formula	space group	case	theory	vacuum work function [eV]
BaCa3Zn2	P4mm	(101) surface, ending in Zn over BaCa	r2SCAN	2.87
hR3-calcium disilicide(10-11) slab	-	Si-terminated, with Ca beneath	r2SCAN	4.12